Computed values

aqueous reaction of water with the TiO2 model cluster Ti(OH)3-OTi(OH)3 that breaks the Ti–O bond, 6 further explicit waters, in pure water, hydrolysis; ωB97M-V/SMD//B3LYP-D4 (remark: this method missed its lab check; includes the metal's uptake of water; the metal may hold too few waters; forms with a further bridge, which can be much lower, were left out); Gibbs free energy of the reactant complex relative to the separated reactants at 25 °C: -7.9 kJ mol⁻¹; transition-state Gibbs energy with respect to the separated reactants (Ti–O scission, 25 °C): 25.5 kJ mol⁻¹; G_rel of the product complex (25 °C, reference: infinitely separated reactants): 25.0 kJ mol⁻¹